Calculated properties

| formula | symmetry | functional | remark | result |
|---|---|---|---|---|
| Na2LiAg3C6 | R32 | r²SCAN | - | ΔEf 0.32 eV/atom |
| Rh₂NiCu₂Al₅ | Cm | vdW-DF | doubtful: it includes the strain energy of another functional's geometry | ΔEf -0.52 eV/atom |
| ordered Ba₀.₅Sr₀.₅CdZnN₂ | Amm2 | PBEsol | without LO-TO splitting | highest optical phonon frequency at Γ 705 cm⁻¹ |
| SnS₂ | Fd3̄m | HSE06 | - | average electron effective mass 0.42 mₑ |